DFT results

compound	case	theory	remark	algebraically smallest eigenvalue of Pij, the elastic dipole tensor, in the +2 charge state with EF at the valence-band edge (positive if the crystal expands) [eV]	middle eigenvalue of the elastic dipole tensor, charge state +2, EF at the valence band maximum (positive for lattice expansion) [eV]	maximum eigenvalue of the elastic dipole tensor Pij for q = +2 and EF = E_VBM (positive = expansive) [eV]
4H-SiC	vanadium interstitial, in the lowest-energy configuration along its migration path	r²SCAN	the supercell may bias an open shell's anisotropy; not checked against measurements	4.0	20.4	20.4